DFT results

Crystal; Case; Method; Remark; Energy of the transition state relative to the neutral dangling bond alone, H2 in the gas and an electron at the conduction edge of Si [eV]
Si dangling-bond defect with one Si-O and two Si-Si back bonds near the interface between the HfO2/SiO2 gate dielectric and Si(001) (model 2); 0.5 Å into the Si from interface 1, the upper (001) face of Si against SiO2, total charge -1, reaction: Si-H + H in a bond of the channel → bare Si + H2; r²SCAN; "one path at one site in one model; the bonds that change differ from those named; an end point may not be fully relaxed; the same calculation in HSE06 missed its lab check"; 1.09